DFT results

* β-ZrF4(100) with one added ZrF4 unit, reaction Zr(CH3)2* + 2 F* → ZrF2(CH3)2(g) at the added Zr atom (originally bonded to 6 F), 1.54 nm² cell: RPBE//r2SCAN+rVV10 (remark: not checked against measurements) desorption energy of the etch product -0.85 eV
* delta-ZnCl₂ (100), reaction Zn(Me2amd)* + Cl* → Zn vacancy + ZnCl(Me2amd)(g) (Me2amd = N,N'-dimethylacetamidinate) at a top Zn atom (originally bonded to 4 Cl), surface area of 1.82 nm² per cell: RPBE//r2SCAN+rVV10 (remark: not checked against measurements) desorption energy of the etch product 0.78 eV
* fluorinated anatase TiO₂(101) at 10.3 F/nm², reaction TiCl3* + F* → Ti vacancy + TiFCl3(g) at a top Ti atom (originally bonded to 4 O and 2 F), surface area of 1.16 nm² per cell: r2SCAN+rVV10 (remark: not checked against measurements; a state may be metastable) desorption energy of the etch product 2.15 eV
* HfF₄(100) with one added HfF₄ unit, reaction Hf(TMEDA)* + 4 F* → HfF4(TMEDA)(g) (TMEDA = tetramethylethylenediamine) at the added Hf atom (originally bonded to 6 F), surface area of 1.52 nm² per cell: ωB97M-V//r2SCAN+rVV10 (remark: not checked against measurements) desorption energy of the etch product 3.01 eV
* chlorinated monoclinic HfO2(-111), with 9.2 Cl per nm², reaction Hf(dmae)* + 3 Cl* → Hf vacancy + HfCl3(dmae)(g) (dmae = 2-dimethylaminoethoxide) at a top Hf atom (originally bonded to 4 O and 3 Cl), 1.31 nm² cell: ωB97M-V//r2SCAN+rVV10 (remark: not checked against measurements; includes the strain of a crowded layer; may include a rearrangement of the surface) desorption energy of the etch product 2.29 eV
* bare α-Al2O3(0001), reaction Al(HCOO)3* + 3 H* (on O) → Al vacancy holding 3 H + Al(HCOO)3(g) at a top Al atom (originally bonded to 3 O), 1.37 nm² cell: ωB97M-V//r2SCAN+rVV10 (remark: not checked against measurements) desorption energy of the etch product 6.15 eV
* NiCl₂(10-14) surface, reaction Ni(PMe3)* + 2 Cl* → Ni vacancy + NiCl2(PMe3)(g) at a top Ni atom (originally bonded to 5 Cl), surface area of 1.44 nm² per cell: ωB97M-V//r2SCAN+rVV10 (remark: not checked against measurements; a structure isn't fully relaxed; another spin state is close in energy) desorption energy of the etch product 3.67 eV
* clean wurtzite ZnO(10-10) surface, reaction Zn(CF3COO)2* + 2 H* (on O) → Zn vacancy holding 2 H + Zn(CF3COO)2(g) at a top Zn atom (originally bonded to 3 O), surface area of 1.34 nm² per cell: r2SCAN+rVV10 (remark: not checked against measurements; a state may be metastable) desorption energy of the etch product 4.30 eV
* MgCl₂(10-14) surface, reaction Mg(OCH3)* + Cl* → Mg vacancy + MgCl(OCH3)(g) at a top Mg atom (originally bonded to 5 Cl), surface area of 1.56 nm² per cell: ωB97M-V//r2SCAN+rVV10 (remark: not checked against measurements) desorption energy of the etch product 4.02 eV
* a-AlOF, reaction Al* + 3 F* → Al vacancy + AlF3(g) at a top Al atom (originally bonded to 4 F and 2 O), rebuilt surface geometry, in-plane cell area 1.39 nm²: r2SCAN+rVV10 (remark: not checked against measurements; one site of one small amorphous model) desorption energy of the etch product 5.59 eV
* InF₃(01-12) surface, reaction In(hfac)* + 2 F* → In vacancy + InF2(hfac)(g) at a top In atom (originally bonded to 6 F), surface area of 1.17 nm² per cell: RPBE//r2SCAN+rVV10 (remark: not checked against measurements) desorption energy of the etch product 2.27 eV
* CuCl₂(001) surface, reaction CuBr2* → Cu vacancy + CuBr2(g) at a top Cu atom (originally bonded to 4 Cl), surface area of 1.67 nm² per cell: RPBE//r2SCAN+rVV10 (remark: not checked against measurements; a lower magnetic state may exist; its electronic state is in doubt) desorption energy of the etch product 0.99 eV
* clean NiO(100), reaction Ni(acac)2* + 2 H* (on O) → Ni vacancy holding 2 H + Ni(acac)2(g) at a top Ni atom (originally bonded to 5 O), surface area of 1.38 nm² per cell: RPBE//r2SCAN+rVV10 (remark: not checked against measurements; another spin state is close in energy; crowded by its periodic images) desorption energy of the etch product -1.21 eV
* clean (-111)-oriented slab of monoclinic ZrO₂, reaction Zr(acac)4* + 4 H* (on O) → Zr vacancy holding 4 H + Zr(acac)4(g) at a top Zr atom (originally bonded to 6 O), surface area of 1.33 nm² per cell: rev-vdW-DF2//r2SCAN+rVV10 (remark: not checked against measurements; a state may be metastable; crowded by its periodic images) desorption energy of the etch product 3.19 eV
* a-HfOF₂, reaction HfBr3* + F* → Hf vacancy + HfFBr3(g) at a top Hf atom (originally bonded to 6 F), surface area of 1.39 nm² per cell: r2SCAN+rVV10 (remark: not checked against measurements; a state may be metastable; one site of one small amorphous model) desorption energy of the etch product 2.76 eV
* fluorinated (111) surface of cubic bixbyite In₂O₃, 3.4 F atoms/nm², reaction In(hfac)2* + F* → In vacancy + InF(hfac)2(g) at a top In atom (originally bonded to 3 O and 3 F), surface area of 1.78 nm² per cell: rev-vdW-DF2//r2SCAN+rVV10 (remark: not checked against measurements; a state may be metastable) desorption energy of the etch product 3.68 eV